First-principles data

Crystal; Symmetry; Theory; Remark; Energy of mixing from La4Zr3O12 and La4Hf3O12 in the R-3 structure [meV/atom]
La4HfZr2O12; R-3; DFT (PBE); doubtful: it includes the strain energy of another functional's geometry; -1.493